According to r²SCAN, monoclinic BeSiAsP in Cc, no. 9 has a lattice thermal conductivity along a at 300 K by the Boltzmann equation in r2SCAN of 74.49 W/(m K), a lattice thermal conductivity along b at 300 K by the Boltzmann equation in r2SCAN of 74.81 W/(m K), a lattice thermal conductivity along c at 300 K by the Boltzmann equation in r2SCAN of 79.99 W/(m K), a free path beyond which half of the heat is carried at 300 K by the Boltzmann equation in r2SCAN of 561.2 nm, a mean lattice thermal conductivity with one isotope of each element at 300 K by the Boltzmann equation in r2SCAN of 76.70 W/(m K) and a share of the heat-carrying phonons' scattering that is by four-phonon collisions at 300 K by the Boltzmann equation in r2SCAN of 5.3 %.

According to ensemble Monte Carlo (on r²SCAN's valleys corrected by HSE06), orthorhombic Al3AgAs2Te2 in Fmm2, no. 42 (bands: hse06, direction: fastest, kelvin: 300, field: 100, length: 50) (remark: with couplings borrowed from higher states) has a maximum drift velocity of electrons of 1.14 10⁷ cm/s, a field at which electrons reach 90% of their maximum velocity of 20 kV/cm, a fall of the electrons' velocity between the field of its maximum and twice that field of 14 %, a drift velocity of electrons at 100 kV/cm of 0.85 10⁷ cm/s, a mean energy of electrons at 100 kV/cm of 0.324 eV and a mean velocity of electrons over their first 50 nm at 100 kV/cm of 1.46 10⁷ cm/s.

At the Meep, on r²SCAN+U with the gap of HSE06 level, FeTiO3 in Cc shows a wire-grid extinction ratio at 248 nm of 19.9 dB and a wire-grid transmittance at 248 nm of 53 %.

At the time-dependent r²SCAN level, MnPd2As in Fm-3m shows a main peak of electron energy loss by TDDFT of 22.7 eV.

At the r²SCAN level, tsumoite (BiTe) shows a transmittance of daylight through a film 10 nm thick of 7 %, a plasmonic quality −ε1/ε2 at 633 nm of 0.00, a reflectance at 633 nm of 71 % and a contrast of the reflectance between polarisations at 633 nm of 1 points.

According to r²SCAN+rVV10, ScInSe2 in R-3m has a volume of 25.0 Å³/atom.

At the r²SCANh level, tetragonal VFeSbO6 in P4_2nm, no. 102 shows a computed least direct gap of 2.37 eV, a density of 5.70 g/cm³ and an energy above competing phases of 1 meV/atom.

At the HSE06+D3 level, AgSb4Te7 in P-3m1 shows a magnetic moment of 0.00 μB/atom.

According to AMSET without the carriers' screening of phonons (r²SCAN's bands fitted to HSE06's, with spin-orbit coupling), monoclinic Zn2HgSe3 in Cc, no. 9 has a mobility of holes at 300 K by AMSET of 28 cm²/(V s), a peak power factor with holes at 300 K by AMSET of 5.6 μW/(cm K²), a Seebeck coefficient with 10¹⁹ holes per cm³ at 300 K by AMSET of 295 μV/K, a peak figure of merit with holes at 300 K for an assumed lattice of 0.14, a mobility of holes at 300 K by AMSET along the second-best axis of 25 cm²/(V s) and a rate at which polar phonons scatter holes in the pure crystal at 300 K of 93.0 per ps.

At the r²SCAN level, the monoclinic TaTi3N (2 0 1) surface in Pm, no. 6 shows a surface energy of 2.25 J/m2.

According to r²SCAN, tetragonal ZnNi2Sc2 in P4/mbm, no. 127 has a volume of 15.8 Å³/atom.

According to a fit to the RPA's screening (on r²SCAN's bands), chalcopyrite SnMgP2 has an inverse range of the screening of 1.16 Å⁻¹.

At the r²SCAN+U level, monoclinic NiAg3F6 in P2_1/c, no. 14 shows a shear modulus of 15 GPa and a Young's modulus of 43 GPa.

At the r²SCAN level, the (201) surface of Al2Se3 in Cc shows a surface energy of 0.41 J/m2.

At the Boltzmann equation in r²SCAN level, rhombohedral Nd2O3 in R-3c, no. 167 shows a share of the lattice thermal conductivity that is tunnelling between modes at 300 K by the Boltzmann equation in r2SCAN of 3.50 %, a ratio of the best direction's lattice thermal conductivity to the worst's at 300 K by the Boltzmann equation in r2SCAN of 1.25, a lattice thermal conductivity in its worst direction at 300 K by the Boltzmann equation in r2SCAN of 7.40 W/(m K), a mean width of the phonons, as a share of their frequency, in r2SCAN at 300 K of 2.3 % and a mean lattice thermal conductivity at 300 K by the Boltzmann equation in r2SCAN of 8.65 W/(m K).

At the r²SCANh level, orthorhombic GaAs3O6 in Cmc2_1, no. 36 shows a formation energy of -1.27 eV/atom.